Calculated properties

formula & space group & case & theory & direction-independent on-site spring constant k of germanium [eV/Å²] \\
\hline
ZnTe (zinc telluride) & F-43m & germanium substituting for zinc, neutral charge state & r2SCAN & 6.1 \\